First-principles data

Q: What does r2SCAN give for AlB3P2Sb2 in #35?
A: The lowest zone-center optical phonon frequency (negative if imaginary) is 110.8 cm⁻¹.

Task: estimate the PBEsol result for CaPb2SnTe4 in #10 (uniaxial strain ε = +1.2% along [001]).
Answer: lowest zone-center optical phonon frequency (negative if imaginary) 24.99 cm⁻¹

Q: What does optPBE-vdW give for CaSnTeO6 in #149?
A: The lowest zone-center optical phonon frequency (negative if imaginary) is 118.9 cm⁻¹.

Task: estimate the SevenNet-0 (machine-learned potential) result for RbNaTe in #129 (remark: doubtful: it relaxed to a cell whose proportions differ from the given one's by over 8%).
Answer: lowest zone-center optical phonon frequency (negative if imaginary) 43.99 cm⁻¹

Q: What does r2SCAN give for In2Al3AsBi4 in #160 (in the unit cell of In2Al3AsSb4)?
A: The lowest zone-center optical phonon frequency (negative if imaginary) is 18.72 cm⁻¹.

Q: What does HSE06 give for Na3LuF6 in #146?
A: The lowest zone-center optical phonon frequency (negative if imaginary) is 126.7 cm⁻¹.

Q: What does PBEsol give for W3N2 in R-3m?
A: The lowest zone-center optical phonon frequency (negative if imaginary) is 95.21 cm⁻¹.

Task: estimate the N12-SX result for Be2ZnHgS4 in P-42m (+1% biaxial strain in the (001) plane).
Answer: lowest zone-center optical phonon frequency (negative if imaginary) 68.33 cm⁻¹

Task: estimate the SevenNet-l3i5 (machine-learned potential) result for KZrSbO5 in #15.
Answer: lowest zone-center optical phonon frequency (negative if imaginary) 62.47 cm⁻¹

Task: estimate the PET-OMat-S (machine-learned potential) result for ordered InP0.8Sb0.2 in #82.
Answer: lowest zone-center optical phonon frequency (negative if imaginary) 60.67 cm⁻¹, isotropic average of the lattice thermal conductivity tensor at 300 K 16.66 W/mK, κL perpendicular to c at 300 K 17.05 W/mK, lattice thermal conductivity parallel to c (300 K) 15.88 W/mK and average κL at 300 K (isotopically pure) 16.75 W/mK

Q: What does r2SCAN+D3(BJ) give for Al2Te5 in Cmc21 (+2% biaxial strain in the (001) plane, other dimensions held)?
A: The lowest zone-center optical phonon frequency (negative if imaginary) is 15.61 cm⁻¹.

Task: estimate the r2SCAN result for ordered Rb0.5K1.5N2F in #8 (at p = 10 GPa).
Answer: lowest zone-center optical phonon frequency (negative if imaginary) 77.13 cm⁻¹

Task: estimate the PET-OMat-S (machine-learned potential) result for Hf3Si2 in #127 ((001) biaxial strain, ε = -1%).
Answer: lowest zone-center optical phonon frequency (negative if imaginary) 98.35 cm⁻¹

Task: estimate the PBEsol result for Pb3CdTe4 in #47 ((001) biaxial strain, ε = +1%).
Answer: lowest zone-center optical phonon frequency (negative if imaginary) -40.27 cm⁻¹

Q: What does r2SCAN give for MgBe2SeS2 in #9 (uniaxial strain ε = -1.2% along [001])?
A: The lowest zone-center optical phonon frequency (negative if imaginary) is 94.37 cm⁻¹.

Q: What does MACE-MPA-0 (machine-learned potential) give for FeIr2Cd3 in P4/mmm (on the lattice of FeIr2Al3)?
A: The lowest zone-center optical phonon frequency (negative if imaginary) is 123.8 cm⁻¹.

Task: estimate the PBEsol result for NaAuCdS2 in #156.
Answer: lowest zone-center optical phonon frequency (negative if imaginary) 30.23 cm⁻¹

Task: estimate the MACE-MPA-0 (machine-learned potential) result for VMnZn in I4mm.
Answer: lowest zone-center optical phonon frequency (negative if imaginary) 142.2 cm⁻¹

Q: What does PBEsol give for ullmannite-type IrSbS?
A: The lowest zone-center optical phonon frequency (negative if imaginary) is 105.6 cm⁻¹, the isotropic average of the lattice thermal conductivity tensor at 300 K is 25.57 W/mK and the average κL at 300 K (isotopically pure) is 26.01 W/mK.

Q: What does r2SCAN give for ordered Mg0.6Zn0.4O in #166?
A: The lowest zone-center optical phonon frequency (negative if imaginary) is 94.90 cm⁻¹.

Task: estimate the r2SCAN result for L12 PtNi3 ((110) biaxial strain, ε = +1%).
Answer: lowest zone-center optical phonon frequency (negative if imaginary) 148.7 cm⁻¹

Task: estimate the PET-OMAD-S (machine-learned potential) result for Sr3CuAg2As3 in #155 ((10-10) biaxial strain, ε = -1%).
Answer: lowest zone-center optical phonon frequency (negative if imaginary) 61.08 cm⁻¹

Task: estimate the PBEsol result for KRbTe in #216.
Answer: lowest zone-center optical phonon frequency (negative if imaginary) 85.78 cm⁻¹, average ε∞ 3.530, long-wavelength index of refraction (isotropic average) 1.879 and birefringence (ne − no) 0.000

Q: What does SOGGA give for ReAlSn in #107?
A: The lowest zone-center optical phonon frequency (negative if imaginary) is 157.7 cm⁻¹.